LaTi2Zn9 (C2/m), neutral Ti vacancy, 36-atom cell
functional: r2SCAN
mean radial shift ⟨Δr⟩ of the defect's first neighbours (negative if inward): 0.021 angstrom
max. displacement of host atoms: 0.066 angstrom

BiIrSrBaO6 (No. 1)
functional: r2SCAN
calculated E_gap: 0.00 eV

CsHF (No. 12), neutral cesium vacancy defect, supercell size: 24 atoms
functional: r2SCAN
total spin magnetic moment of the cell: 1 μB
largest on-site spin moment: 0.081 μB

Ti5Si3 (pentatitanium trisilicide) (No. 140), neutral boron interstitial, 32-atom supercell, Si-rich conditions
functional: HSE06
remark: doubtful: it includes the strain energy of another functional's geometry
ΔEf: 0.42 eV

Cu4Ti3Si2 (No. 189), neutral titanium-on-copper antisite (9-fold site), supercell size: 27 atoms
functional: vdW-DF2
density of states within about 0.4 eV of the Fermi energy: 0.709 states/eV per atom

CuScSe2 (No. 156)
functional: r2SCAN
calculated widest DOS gap near the Fermi level EF: 0.864 eV
calculated HOMO-LUMO energy gap ΔEHL: 0.864 eV

Al3IrMg2 (No. 166), gold substitutional on iridium, 1 of 8 replaced
functional: HSE06
density of states within about 0.4 eV of the Fermi energy: 0.302 states/eV per atom

CuAlSe2 (R3m), (11-20) surface, 9.9 Å film
functional: r2SCAN
electron affinity χ: 4.40 eV